At the HSE06 level, α-gallium nitride (-1.2% uniaxial deformation along [1-100]) shows a computed smallest valence-to-conduction band gap at the same k-point of 3.171 eV. In the lab, unstrained GaN (2H, P63mc) shows a band gap of 3.39 eV (300 K).

At the r2SCAN level, rhombohedral TaTiCN (space group R-3m) shows a density of states N(E) averaged over approximately EF ± 0.2 eV of 0.327 states/eV per atom.

At the r2SCAN level, LuWN3 (space group P21/m) shows an average electron effective mass of 0.45 m₀.

At the HSE06 level, cubic barium gallium hydride (BaGaH5) (space group F-43m) shows a minimum optical phonon frequency ω_min at the Γ point (imaginary modes negative) of 109.0 1/cm.